* rhombohedral BaCu4P2(10-11) slab (R-3m, No. 166), 3.4-Å-thick slab: r2SCAN meta-GGA work function 3.1 eV
* TaCrGaC (P-6m2), neutral Cr vacancy, 32-atom cell: HSE06 hybrid DFT density of states within about 0.4 eV of the Fermi level 0.268 states/eV per atom, spin polarisation near the Fermi level 29.52 %, net spin moment of the cell 13.38 μB, largest spin moment on one atom 2.339 μB
* tetragonal Co4Ni (I4/m, No. 87): HSE12s (remark: doubtful: the cell isn't fully relaxed) volume 13 Å³/atom
* tetragonal Sr2NiO3Cl(100) slab (P4/nmm, No. 129), 9.5-Å-thick slab: DFT-LDA work function 4.4 eV
* Pt2Ni5Al7 (P2/m): BEEF-vdW theoretical band gap 0.0 eV
* Ba2Cu2Cd2S5 (C2/m), (100) surface, 19.9 Å film: HSE06 hybrid DFT mean distance to the nearest neighbour 2.530 Å, distance between the film's outermost nuclei 17.86 Å, shortest distance between two atoms 2.294 Å
* rhombohedral Mg2TiIn3S8 (R-3m, No. 166), neutral Ti on the Mg site (Ti_Mg), 28-site supercell: HSEsol (remark: doubtful) theoretical widest gap near the Fermi level 0.910 eV
* vanadium(IV) selenide, I substituting for Se (I_Se) in a sheet, x_I = 7.14%: r2SCAN meta-GGA (remark: doubtful) work function 5.0 eV
* trigonal VNbCSn (P-3m1, No. 164), neutral missing C atom (Va_C) (next to 6 Nb), supercell size: 32 atoms, reference: pure elements: DFT (PBEsol) (remark: doubtful) formation energy 2.1 eV
* triclinic KCr3O8 (P-1, No. 2): r²SCAN+rVV10 theoretical widest gap near the Fermi level 1.189 eV, theoretical gap between filled and empty levels 1.189 eV
* rhombohedral Rh3In4 (R-3m, No. 166), neutral missing In atom (v_In) (7-fold site), 28-site supercell: r2SCAN meta-GGA density of states within about 0.4 eV of the Fermi level 0.507 states/eV per atom
* monoclinic TaNbPt3S2Se8 (Cm, No. 8): r²SCAN+D3(BJ) formation energy -0.6 eV/atom